Computed values

- AlSb (F-43m), B on Sb's site: r²SCAN+rVV10 Bader charge of the B atom (defect charge -2) -2.85 e
- monoclinic YAl3N4 (Cm, no. 8), boron replacing nitrogen, ordered alloy, substitution at a 2a site surrounded by 2 aluminum and 2 yttrium atoms, on average 1.99 Å away: r2SCAN (remark: may be far off, from a poor partition) Bader charge of the B atom (defect charge +5) 2.11 e, Bader charge of the B atom (defect charge +4) 1.91 e, Bader charge of the B atom (defect charge +2) 0.51 e, Bader charge of the B atom (defect charge +1) -0.06 e, Bader charge of the B atom (defect charge 0) -0.40 e, Bader charge of the B atom (defect charge -1) -0.93 e
- ferroelectric orthorhombic HfO2, boron replacing oxygen, 4a site, nearest neighbours 3 Hf + 1 O, d_avg = 2.21 Å: r2SCAN Bader charge of the B atom (defect charge +5) 2.41 e, Bader charge of the B atom (defect charge +3) 1.13 e, Bader charge of the B atom (defect charge +2) 0.57 e, Bader charge of the B atom (defect charge +1) 0.10 e, Bader charge of the B atom (defect charge 0) -0.53 e, Bader charge of the B atom (defect charge -1) -0.88 e
- baddeleyite (ZrO2), boron replacing zirconium: r2SCAN (remark: this charge state isn't settled) Bader charge of the B atom (defect charge +2) 2.42 e, Bader charge of the B atom (defect charge -1) 2.42 e
- H-terminated 4H-SiC(000-1), neutral B atom on Si's site, 0.98 nm² supercell: r²SCAN+rVV10 Bader charge of the B atom (in the second atomic layer) 1.83 e, Bader charge of the B atom (in the fourth atomic layer) 1.75 e, Bader charge of the B atom (in the sixth atomic layer) 1.73 e